First-principles data

Formula	Space group	Case	Functional	Electron affinity [eV]	experiment
AlN(10-10)	-	film thickness 10.9 Å	HSE06@PBE	2.7	AlN (P63mc): electron affinity = 1.9 eV
ordered InAs$_{0.6}$Sb$_{0.4}$(100)	I-4m2	film thickness 4.4 Å	LDA	4.0	-